First-principles data

compound; space group; case; experimental value; functional; remark; result
Ag3Cu4; I4/mmm; -2% (001) biaxial strain; -; MVS; -; density of states within about 0.2 eV of the Fermi level 0.282 states/eV per atom
Zr2InC MAX phase; P63/mmc; -; -; HSE06; -; calculated band gap 0.00 eV
TaW3Se8; P-6m2; +2% axial strain in the [11-20] direction; -; HSE06+D3(BJ); -; density of states within about 0.4 eV of the Fermi level 0.150 states/eV per atom
Al4GaAs5; I-4; -; -; PET-OMat-S (machine-learned potential); without LO-TO splitting; highest zone-center phonon 347 cm-1
Mn3Ga; P63/mmc; -; Mn3Ga (tetragonal D0_22, I4/mmm): saturation moment per atom = 0.25 μB (approximate value); rMGGAC; "not the ground state; doubtful: the cells may be in different spin or electronic states, so their differences needn't come from the stated change"; magnetic moment 2.13 μB/atom
HfSi4C4Sn; Cm; -3% (001) biaxial strain; -; r²SCAN; -; "energy relative to the unstrained cell 25.47 meV/atom; mean in-plane stress, positive in tension -10.03 GPa"
Cu3Co2PtNi2; Fmmm; -; -; HSE06; doubtful: it relaxed to a cell whose proportions differ from the given one's by over 8%; "density of states within about 0.2 eV of the Fermi level 0.288 states/eV per atom; spin polarisation near the Fermi level -21.80 %; largest spin moment on one atom 2.087 μB"
Cu2NiO2; C2/c; +−+− spin arrangement; -; LDA; -; magnetic moment 0.00 μB/atom